DFT results

[DFT (PBEsol)] Fe4Ir2GaSn in P-4m2, #115: second-order elastic constant C13 = 202.7 GPa, second-order elastic constant C33 = 213.3 GPa, second-order elastic constant C44 = 113.3 GPa, largest local magnetic moment (spin contribution) = 2.872 Bohr magnetons, Poisson's ratio (Hill) = 0.381, longitudinal acoustic velocity (polycrystalline average) = 4.774 km/s
[DFT (PBEsol)] KInCl3 in R3, #146: second-order elastic constant C13 = 15.56 GPa, second-order elastic constant C33 = 18.76 GPa, second-order elastic constant C44 = 8.98 GPa, Poisson's ratio (Hill) = 0.356, longitudinal acoustic velocity (polycrystalline average) = 3.104 km/s, aggregate shear-wave velocity V_S = 1.468 km/s
[DFT (PBEsol)] Fe3Ni5 in R-3m, #166: second-order elastic constant C13 = 112.0 GPa, second-order elastic constant C33 = 428.2 GPa, second-order elastic constant C44 = 83.95 GPa, largest local magnetic moment (spin contribution) = 2.487 Bohr magnetons, Poisson's ratio (Hill) = 0.300, longitudinal acoustic velocity (polycrystalline average) = 6.168 km/s
[DFT (PBEsol)] TiGaF6 in R-3, #148: second-order elastic constant C13 = 26.11 GPa, second-order elastic constant C33 = 104.6 GPa, second-order elastic constant C44 = 46.27 GPa, largest local magnetic moment (spin contribution) = 0.758 Bohr magnetons, Poisson's ratio (Hill) = 0.107, longitudinal acoustic velocity (polycrystalline average) = 4.259 km/s
[DFT (PBEsol)] ordered Na0.5Li0.5TaS2 in P-3m1, #164: second-order elastic constant C13 = 43.22 GPa, second-order elastic constant C33 = 143.5 GPa, second-order elastic constant C44 = 49.12 GPa, Poisson's ratio (Hill) = 0.227, longitudinal acoustic velocity (polycrystalline average) = 5.076 km/s, aggregate shear-wave velocity V_S = 3.016 km/s
[r2SCAN meta-GGA] gamma-molybdenum monocarbide in P-6m2, #187: second-order elastic constant C13 = 165.7 GPa, second-order elastic constant C33 = 889.2 GPa, second-order elastic constant C44 = 262.0 GPa, Poisson's ratio (Hill) = 0.220, longitudinal acoustic velocity (polycrystalline average) = 8.973 km/s, aggregate shear-wave velocity V_S = 5.374 km/s [experiment: MoC (hexagonal): Poisson's ratio 0.204]
[DFT (PBEsol)] Ba3FeTa2O9 in P-3m1: second-order elastic constant C13 = 95.91 GPa, second-order elastic constant C33 = 276.8 GPa, second-order elastic constant C44 = 70.88 GPa, largest local magnetic moment (spin contribution) = 3.558 Bohr magnetons, Poisson's ratio (Hill) = 0.284, longitudinal acoustic velocity (polycrystalline average) = 5.698 km/s
[HSE06 hybrid DFT] Mn2Al in I4/mmm, #139: second-order elastic constant C13 = 167.2 GPa, second-order elastic constant C33 = 347.6 GPa, second-order elastic constant C44 = 177.5 GPa, Poisson's ratio (Hill) = 0.225, longitudinal acoustic velocity (polycrystalline average) = 7.694 km/s, aggregate shear-wave velocity V_S = 4.583 km/s
[r2SCAN meta-GGA] Rb2CaCl2I2 in I4/mmm: second-order elastic constant C13 = 5.83 GPa, second-order elastic constant C33 = 27.94 GPa, second-order elastic constant C44 = 4.59 GPa, Poisson's ratio (Hill) = 0.279, longitudinal acoustic velocity (polycrystalline average) = 2.947 km/s, aggregate shear-wave velocity V_S = 1.632 km/s
[r2SCAN meta-GGA] Mg2CuScS4 in I-42m: second-order elastic constant C13 = 59.71 GPa, second-order elastic constant C33 = 83.87 GPa, second-order elastic constant C44 = 27.97 GPa, Poisson's ratio (Hill) = 0.370, longitudinal acoustic velocity (polycrystalline average) = 5.796 km/s, aggregate shear-wave velocity V_S = 2.630 km/s
[DFT (PBEsol)] CrCuPd6 in P4/mmm, #123 (remark: not the ground state): second-order elastic constant C13 = 165.7 GPa, second-order elastic constant C33 = 238.3 GPa, second-order elastic constant C44 = 95.95 GPa, largest local magnetic moment (spin contribution) = 2.617 Bohr magnetons, Poisson's ratio (Hill) = 0.345, longitudinal acoustic velocity (polycrystalline average) = 5.009 km/s
[r2SCAN meta-GGA] BiSbO4 (bismuth antimonate) in I4_1/amd, #141: second-order elastic constant C13 = 89.56 GPa, second-order elastic constant C33 = 251.9 GPa, second-order elastic constant C44 = 37.30 GPa, Poisson's ratio (Hill) = 0.361, longitudinal acoustic velocity (polycrystalline average) = 4.967 km/s, aggregate shear-wave velocity V_S = 2.316 km/s
[DFT (PBEsol)] Li3TaSe4 in I-42m, #121: second-order elastic constant C13 = 21.85 GPa, second-order elastic constant C33 = 34.18 GPa, second-order elastic constant C44 = 8.07 GPa, Poisson's ratio (Hill) = 0.368, longitudinal acoustic velocity (polycrystalline average) = 2.887 km/s, aggregate shear-wave velocity V_S = 1.321 km/s
[DFT (PBEsol)] LiAgSc2Se4 in I-4, #82: second-order elastic constant C13 = 38.65 GPa, second-order elastic constant C33 = 50.21 GPa, second-order elastic constant C44 = 10.14 GPa, Poisson's ratio (Hill) = 0.414, longitudinal acoustic velocity (polycrystalline average) = 3.506 km/s, aggregate shear-wave velocity V_S = 1.344 km/s
[HSE06 hybrid DFT] BeCo2Si in P4/mmm, #123: second-order elastic constant C13 = 137.4 GPa, second-order elastic constant C33 = 458.3 GPa, second-order elastic constant C44 = 163.4 GPa, Poisson's ratio (Hill) = 0.241, longitudinal acoustic velocity (polycrystalline average) = 8.071 km/s, aggregate shear-wave velocity V_S = 4.714 km/s
[BLYP+D3] KClF6 in R-3m: second-order elastic constant C13 = 23.77 GPa, second-order elastic constant C33 = 69.55 GPa, second-order elastic constant C44 = 14.27 GPa, Poisson's ratio (Hill) = 0.322, longitudinal acoustic velocity (polycrystalline average) = 4.834 km/s, aggregate shear-wave velocity V_S = 2.479 km/s
[r2SCAN meta-GGA] PbTiTeO6 in P-6c2, #188: second-order elastic constant C13 = 57.39 GPa, second-order elastic constant C33 = 119.4 GPa, second-order elastic constant C44 = 29.24 GPa, Poisson's ratio (Hill) = 0.335, longitudinal acoustic velocity (polycrystalline average) = 5.048 km/s, aggregate shear-wave velocity V_S = 2.515 km/s
[DFT-LDA] MnCo2PtNi4 in P4/mmm: second-order elastic constant C13 = 175.7 GPa, second-order elastic constant C33 = 330.6 GPa, second-order elastic constant C44 = 153.0 GPa, largest local magnetic moment (spin contribution) = 2.457 Bohr magnetons, magnetocrystalline anisotropy energy (positive for an easy axis) = -0.635 meV per atom, magnetocrystalline anisotropy energy density (positive for an easy axis) = -9.415 MJ/m³
[DFT (PBEsol)] Zr2TiCu3 in P4/mmm, #123: second-order elastic constant C13 = 130.3 GPa, second-order elastic constant C33 = 156.4 GPa, second-order elastic constant C44 = 39.69 GPa, largest local magnetic moment (spin contribution) = 0.106 Bohr magnetons, Poisson's ratio (Hill) = 0.405, longitudinal acoustic velocity (polycrystalline average) = 4.802 km/s
[DFT (PBEsol)] CoPdS2 in P-6m2, #187: second-order elastic constant C13 = 87.10 GPa, second-order elastic constant C33 = 457.8 GPa, second-order elastic constant C44 = 28.85 GPa, Poisson's ratio (Hill) = 0.346, longitudinal acoustic velocity (polycrystalline average) = 5.427 km/s, aggregate shear-wave velocity V_S = 2.633 km/s
[DFT (PBEsol)] In4MnPd5 in P4/mmm (remark: not the ground state): second-order elastic constant C13 = 132.4 GPa, second-order elastic constant C33 = 159.6 GPa, second-order elastic constant C44 = 65.74 GPa, largest local magnetic moment (spin contribution) = 3.900 Bohr magnetons, Poisson's ratio (Hill) = 0.385, longitudinal acoustic velocity (polycrystalline average) = 4.241 km/s
[r2SCAN meta-GGA] TlHgSbBr6 in P312, #149: second-order elastic constant C13 = 12.18 GPa, second-order elastic constant C33 = 14.77 GPa, second-order elastic constant C44 = 4.79 GPa, Poisson's ratio (Hill) = 0.380, longitudinal acoustic velocity (polycrystalline average) = 2.042 km/s, aggregate shear-wave velocity V_S = 0.898 km/s
[AM05] SrS3 in P-421m: second-order elastic constant C13 = 21.03 GPa, second-order elastic constant C33 = 78.91 GPa, second-order elastic constant C44 = 30.28 GPa, Poisson's ratio (Hill) = 0.226, longitudinal acoustic velocity (polycrystalline average) = 4.946 km/s, aggregate shear-wave velocity V_S = 2.942 km/s
[DFT (PBEsol)] TlRhSe2 in R-3m, #166: second-order elastic constant C13 = 48.30 GPa, second-order elastic constant C33 = 62.74 GPa, second-order elastic constant C44 = 19.53 GPa, Poisson's ratio (Hill) = 0.348, longitudinal acoustic velocity (polycrystalline average) = 3.179 km/s, aggregate shear-wave velocity V_S = 1.534 km/s
[DFT (PBEsol)] CoNi3 in I4/mmm, #139, fixed PtNi3 cell: second-order elastic constant C13 = 93.37 GPa, second-order elastic constant C33 = 194.7 GPa, second-order elastic constant C44 = 103.9 GPa, largest local magnetic moment (spin contribution) = 1.854 Bohr magnetons, Poisson's ratio (Hill) = 0.245 [experiment: unstrained CoNi3 (Fm-3m): ordered moment 1.9 μB (for Co, neutron diffraction)]
[rVV10] Pt3Ni4Cu in I4/mmm: second-order elastic constant C13 = 162.9 GPa, second-order elastic constant C33 = 239.4 GPa, second-order elastic constant C44 = 105.2 GPa, largest local magnetic moment (spin contribution) = 0.685 Bohr magnetons, magnetocrystalline anisotropy energy (positive for an easy axis) = 0.280 meV per atom, magnetocrystalline anisotropy energy density (positive for an easy axis) = 3.384 MJ/m³
[DFT (PBEsol)] Sc2InS in R-3m, #166: second-order elastic constant C13 = 61.89 GPa, second-order elastic constant C33 = 137.2 GPa, second-order elastic constant C44 = 57.55 GPa, Poisson's ratio (Hill) = 0.266, longitudinal acoustic velocity (polycrystalline average) = 5.414 km/s, aggregate shear-wave velocity V_S = 3.055 km/s
[r2SCAN meta-GGA] V5ReFe4 in P4/mmm, #123 (remark: doubtful): second-order elastic constant C13 = 69.12 GPa, second-order elastic constant C33 = 273.5 GPa, second-order elastic constant C44 = 99.03 GPa, largest local magnetic moment (spin contribution) = 2.583 Bohr magnetons, Poisson's ratio (Hill) = 0.211, longitudinal acoustic velocity (polycrystalline average) = 5.698 km/s
[DFT (PBEsol)] MnRuNi2Al4 in P4/mmm: second-order elastic constant C13 = 148.8 GPa, second-order elastic constant C33 = 195.8 GPa, second-order elastic constant C44 = 127.8 GPa, largest local magnetic moment (spin contribution) = 2.260 Bohr magnetons, Poisson's ratio (Hill) = 0.313, longitudinal acoustic velocity (polycrystalline average) = 6.514 km/s
[r2SCAN meta-GGA] ordered Mg0.25Cd0.75Se0.25Te0.75 in R3m, #160: second-order elastic constant C13 = 27.83 GPa, second-order elastic constant C33 = 70.04 GPa, second-order elastic constant C44 = 12.49 GPa, Poisson's ratio (Hill) = 0.344, longitudinal acoustic velocity (polycrystalline average) = 3.440 km/s, aggregate shear-wave velocity V_S = 1.679 km/s
[r2SCAN meta-GGA] Hf2FeCu in P4/mmm, #123: second-order elastic constant C13 = 120.0 GPa, second-order elastic constant C33 = 224.8 GPa, second-order elastic constant C44 = 63.54 GPa, Poisson's ratio (Hill) = 0.319, longitudinal acoustic velocity (polycrystalline average) = 4.450 km/s, aggregate shear-wave velocity V_S = 2.294 km/s
[r2SCAN meta-GGA] BaHOI in P6_3mc, #186: second-order elastic constant C13 = 12.18 GPa, second-order elastic constant C33 = 56.36 GPa, second-order elastic constant C44 = 4.16 GPa, Poisson's ratio (Hill) = 0.351, longitudinal acoustic velocity (polycrystalline average) = 2.981 km/s, aggregate shear-wave velocity V_S = 1.430 km/s